First-principles data

When Y3RhPd2Ga3 [#189] is calculated with r2SCAN meta-GGA, the lattice constant a is 7.315 Å, the lattice constant c is 3.766 Å, the density is 7.531 g/cm³, the mean distance to the nearest neighbour is 2.757 Å and the mean distance from Pd to its 9 nearest neighbours is 2.877 Å. We ran r2SCAN meta-GGA on Na-site Mg (MgNa) in monoclinic NaOH (1 in 8) and found that its lattice constant a is 3.303 Å, its lattice constant b is 3.307 Å, its lattice constant c is 7.227 Å, its mean distance from the doped site to its 11 nearest neighbours is 2.433 Å and its change in volume per atom is 24.73 %. When TiNb2Cu [#99] is calculated with r2SCAN meta-GGA, the lattice constant a is 3.289 Å, the lattice constant c is 5.979 Å, the density is 7.630 g/cm³, the mean distance to the nearest neighbour is 2.753 Å and the shortest distance between two atoms is 2.736 Å. We ran GGA-PBEsol on Sr-site Pb (PbSr) in SrGd2O4 [#227] (1 in 4) and found that its lattice constant a is 9.847 Å, its mean distance from the doped site to its 4 nearest neighbours is 2.414 Å and its change in volume per atom is 0.258 %. We ran r2SCAN meta-GGA on Bi-site Ag (AgBi) in Au5CuBi [#123] (1 in 4) and found that its lattice constant a is 3.958 Å, its lattice constant c is 8.578 Å, its mean distance from the doped site to its 8 nearest neighbours is 2.918 Å and its change in volume per atom is -1.877 %. We ran r2SCAN meta-GGA on IrRh2NiAl4 [#166] and found that its lattice constant a is 4.189 Å, its lattice constant c is 20.52 Å, its density is 9.021 g/cm³, its mean distance to the nearest neighbour is 2.532 Å and its shortest distance between two atoms is 2.522 Å. When Mg3ZrIr4 [#229] is calculated with r2SCAN meta-GGA, the lattice constant a is 6.281 Å. When Pd2Au2Cu [#12] is calculated with r2SCAN meta-GGA, the lattice constant a is 8.857 Å, the lattice constant b is 3.875 Å, the lattice constant c is 8.937 Å, the density is 14.52 g/cm³, the mean distance to the nearest neighbour is 2.751 Å and the β of the conventional cell is 90.38 °. When Ge-site Sb (SbGe) in orthorhombic GeS [#62] (1 in 16) is calculated with r2SCAN+rVV10, the lattice constant a is 10.81 Å, the lattice constant b is 3.610 Å, the lattice constant c is 4.332 Å, the mean distance from the doped site to its 3 nearest neighbours is 2.606 Å and the change in volume per atom is -0.280 %. When Pt-site Mn (MnPt) (5-fold site) in MoPt2Si3 [#26] (25% Mn) is calculated with r2SCAN meta-GGA, the lattice constant a is 3.476 Å, the lattice constant b is 9.155 Å, the lattice constant c is 5.490 Å, the mean distance from the doped site to its 5 nearest neighbours is 2.451 Å and the change in volume per atom is -1.058 %. We ran r2SCAN meta-GGA on InGaAlN3 [Cc] and found that its lattice constant a is 9.838 Å, its lattice constant b is 5.664 Å and its lattice constant c is 5.269 Å. We ran r2SCAN+D3(BJ) on Hg substituting for In in InGaSe2 [Pmma] (1 in 8) and found that its lattice constant a is 16.33 Å, its lattice constant b is 3.902 Å, its lattice constant c is 6.806 Å, its mean distance from the doped site to its 4 nearest neighbours is 2.660 Å and its change in volume per atom is -1.159 %. We ran r2SCAN meta-GGA on MoN [#194] and found that its lattice constant a is 2.845 Å and its lattice constant c is 11.39 Å. We ran r2SCAN meta-GGA on Nb-site vanadium in M-fergusonite LuNbO4 (1 in 4) and found that its lattice constant a is 7.148 Å, its lattice constant b is 10.86 Å, its lattice constant c is 5.073 Å, its mean distance from the doped site to its 4 nearest neighbours is 1.736 Å and its change in volume per atom is -0.674 %. We ran r2SCAN meta-GGA on Sn-site Al (AlSn) (9-fold site) in Ca2NiSn2 [#12] (1 in 12) and found that its lattice constant a is 11.13 Å, its lattice constant b is 4.538 Å, its lattice constant c is 10.98 Å, its mean distance from the doped site to its nearest neighbour is 2.409 Å and its change in volume per atom is -0.460 %. We ran r2SCAN meta-GGA on Ga-site Zr (ZrGa) in wolframite-type GaTaO4 (25% Zr) and found that its lattice constant a is 4.658 Å, its lattice constant b is 5.626 Å, its lattice constant c is 5.049 Å, its mean distance from the doped site to its 6 nearest neighbours is 2.090 Å and its change in volume per atom is 4.031 %.